Formula & Space group & System & Functional & Result \\
\hline
NiO & - & freestanding sheet & PBE & average nearest-neighbour interatomic distance 1.915 Å; vertical distance between the top and bottom atoms 0.001 Å; lattice parameter along the a axis 2.709 Å; ⟨d⟩ from the Ni site to its 4 NNs 1.915 Å \\
In4Al3P3As4 & R3m & under biaxial strain of +1% in the (0001) plane, other dimensions fixed & PBEsol & average nearest-neighbour interatomic distance 2.481 Å; d_min(As–first shell) 2.516 Å; largest As–ligand distance in the first coordination shell 2.646 Å \\
ordered MgIn0.5Al1.5O4 & R-3m & under biaxial strain of -4.5% in the (10-10) plane, other dimensions fixed & PBEsol & average nearest-neighbour interatomic distance 1.893 Å; d_min(O–first shell) 1.861 Å; largest O–ligand distance in the first coordination shell 2.074 Å \\
ordered GaP0.8As0.2 & R3m & under +4.5% shear between [0001] and [1-100] & PBE & average nearest-neighbour interatomic distance 2.389 Å; d_min(P–first shell) 2.381 Å; largest P–ligand distance in the first coordination shell 2.415 Å \\
Li2GaAlO4 & C2/m & +3% biaxial strain in the (001) plane, other dimensions held & PBE & average nearest-neighbour interatomic distance 2.005 Å; d_min(O–first shell) 1.936 Å; largest O–ligand distance in the first coordination shell 2.248 Å \\
CoNiGeSi & P2_1 & under biaxial strain of -1.5% in the (100) plane, other dimensions fixed & PBE & average nearest-neighbour interatomic distance 2.347 Å; d_min(Ge–first shell) 2.399 Å; largest Ge–ligand distance in the first coordination shell 2.869 Å \\
TaSnS4 & - & freestanding sheet, strained +3% along both in-plane axes & PBEsol & average nearest-neighbour interatomic distance 2.490 Å; vertical distance between the top and bottom atoms 2.775 Å; d_min(Ta–first shell) 2.446 Å; largest Ta–ligand distance in the first coordination shell 2.490 Å \\
MoSi2-type Hf2Cu & I4/mmm & +2.4% axial strain along [001] at fixed cross-section & PBEsol & average nearest-neighbour interatomic distance 2.832 Å; d_min(Cu–first shell) 2.832 Å; largest Cu–ligand distance in the first coordination shell 3.134 Å \\
ordered Mg0.25Zn0.75O & Cm & under biaxial strain of -4.5% in the (100) plane, other dimensions fixed & PBE & average nearest-neighbour interatomic distance 1.933 Å; d_min(O–first shell) 1.915 Å; largest O–ligand distance in the first coordination shell 1.949 Å \\
ordered NbS0.5Se1.5 & - & freestanding sheet & PBEsol & average nearest-neighbour interatomic distance 2.513 Å; vertical distance between the top and bottom atoms 3.399 Å; lattice parameter along the a axis 3.391 Å; cell parameter along the b axis 5.881 Å; ⟨d⟩ from the Nb site to its 6 NNs 2.556 Å \\
Bi3SbSe2Te4 & - & freestanding sheet, strained -0.75% along both in-plane axes & PBEsol & average nearest-neighbour interatomic distance 2.956 Å; vertical distance between the top and bottom atoms 7.410 Å; d_min(Se–first shell) 2.837 Å; largest Se–ligand distance in the first coordination shell 2.866 Å \\
Hf2ZrGeO8 & P2 & using the Hf2TiGeO8 cell parameters & r²SCAN & average nearest-neighbour interatomic distance 1.934 Å; ⟨d⟩ from the Zr site to its 6 NNs 2.059 Å \\
NbZrTi2Si4 & Pmmm & +2.4% axial strain along [001] at fixed cross-section & PBEsol & average nearest-neighbour interatomic distance 2.628 Å; d_min(Nb–first shell) 2.709 Å; largest Nb–ligand distance in the first coordination shell 3.022 Å \\
Pb3HfZrTiO9 & P3m1 & under biaxial strain of +2% in the (0001) plane, other dimensions fixed & r²SCAN & average nearest-neighbour interatomic distance 2.086 Å; d_min(Ti–first shell) 1.919 Å \\
Nb2Ti6Si7Ge & Pmmm & +0.75% shear strain between [100] and [010] & r²SCAN & average nearest-neighbour interatomic distance 2.596 Å; d_min(Ti–first shell) 2.550 Å; largest Ti–ligand distance in the first coordination shell 2.940 Å \\
WS2 & - & freestanding sheet, strained -0.75% along both in-plane axes & r²SCAN & average nearest-neighbour interatomic distance 2.404 Å; vertical distance between the top and bottom atoms 3.134 Å; d_min(W–first shell) 2.404 Å; largest W–ligand distance in the first coordination shell 2.404 Å \\
TiCoSi & P-62m & -3% axial strain along [1-100] at fixed cross-section & PBE & average nearest-neighbour interatomic distance 2.377 Å; d_min(Ti–first shell) 2.539 Å; largest Ti–ligand distance in the first coordination shell 3.079 Å \\
Cs4Ge3S3 & Fmm2 & using the Cs4Si3S3 cell parameters & r²SCAN & average nearest-neighbour interatomic distance 2.810 Å; average distance from the Ge site to its first coordination shell 2.368 Å \\
AlBN2 & Cm & under biaxial strain of +1.6% in the (100) plane, other dimensions fixed & PBEsol & average nearest-neighbour interatomic distance 1.604 Å; d_min(B–first shell) 1.511 Å; largest B–ligand distance in the first coordination shell 1.532 Å \\
goethite (HFeO2) & Pnma & +1.5% uniaxial strain along [100], other dimensions held & PBE & average nearest-neighbour interatomic distance 1.437 Å; d_min(Fe–first shell) 1.888 Å; largest Fe–ligand distance in the first coordination shell 2.192 Å \\
TiTa2NbO8 & C2/m & using the TiV2NbO8 cell parameters & PBE & average nearest-neighbour interatomic distance 1.961 Å; ⟨d⟩ from the Ta site to its 6 NNs 1.993 Å \\
CaCdF4 & P4/mmm & +1.6% biaxial strain in the (100) plane, other dimensions held & PBE & average nearest-neighbour interatomic distance 2.394 Å; d_min(F–first shell) 2.393 Å; largest F–ligand distance in the first coordination shell 2.417 Å \\
NbZrC2 & P4/mmm & on the lattice of HfZrC2 & PBEsol & average nearest-neighbour interatomic distance 2.319 Å; ⟨d⟩ from the Nb site to its 6 NNs 2.319 Å \\
LuCdGe & P63/mmc & on the lattice of LuAuGe & PBE & average nearest-neighbour interatomic distance 2.756 Å; ⟨d⟩ from the Cd site to its 7 NNs 2.890 Å \\
Ba3Zr2TiO9 & P4/mmm & +1% uniaxial strain along [110], other dimensions held & r²SCAN & average nearest-neighbour interatomic distance 2.216 Å; d_min(Ba–first shell) 2.851 Å; largest Ba–ligand distance in the first coordination shell 2.985 Å \\
CuCd2GaS4 & I-42m & under biaxial strain of -3.6% in the (100) plane, other dimensions fixed & PBE & average nearest-neighbour interatomic distance 2.336 Å; largest S–ligand distance in the first coordination shell 2.491 Å \\
GeScSbSe2Te2 & I-4m2 & +2.4% uniaxial strain along [001], other dimensions held & r²SCAN & average nearest-neighbour interatomic distance 2.838 Å; d_min(Se–first shell) 2.769 Å; largest Se–ligand distance in the first coordination shell 2.895 Å \\
MnNi3 & P4/mmm & +1.6% uniaxial strain along [001], other dimensions held & PBE & average nearest-neighbour interatomic distance 2.513 Å; d_min(Ni–first shell) 2.513 Å; largest Ni–ligand distance in the first coordination shell 2.540 Å \\
RbNbCl6 & - & freestanding sheet & PBEsol & average nearest-neighbour interatomic distance 2.491 Å; vertical distance between the top and bottom atoms 9.748 Å; lattice parameter along the a axis 7.050 Å; ⟨d⟩ from the Rb site to its 8 NNs 3.496 Å \\
TiTa2NbC4 & Cmmm & under +6.75% shear between [100] and [001] & r²SCAN & average nearest-neighbour interatomic distance 2.140 Å; d_min(Ta–first shell) 2.146 Å; largest Ta–ligand distance in the first coordination shell 2.296 Å \\
Cd3S3O10 & P2_1 & using the Cd3Se3O10 cell parameters & PBEsol & average nearest-neighbour interatomic distance 1.663 Å; average distance from the S site to its first coordination shell 1.535 Å \\
ordered InP0.25As0.75 & Pmm2 & under biaxial strain of +3.6% in the (001) plane, other dimensions fixed & PBE & average nearest-neighbour interatomic distance 2.697 Å; d_min(P–first shell) 2.656 Å; largest P–ligand distance in the first coordination shell 2.679 Å \\